Simulation summary

InSc3Al2N6 (space group P3m1), Fe substituting for Sc (site 2 of 3), 1 in 9 by LDA -> calculated widest gap in the density of states around EF 1.005 eV, calculated energy separation between the highest filled and lowest empty states 1.005 eV
SnGeSi4 (space group Imm2, No. 44) by PET-OMAD-S (machine-learned potential) -> Hill-averaged shear modulus GH 38.26 GPa, Young's modulus (Voigt–Reuss–Hill average) 97.65 GPa, νH 0.276, theoretical Vickers hardness (Hv, empirical model) 5.777 GPa, longitudinal wave speed cL in a polycrystal 5.762 km/s, S-wave velocity of the polycrystalline material 3.203 km/s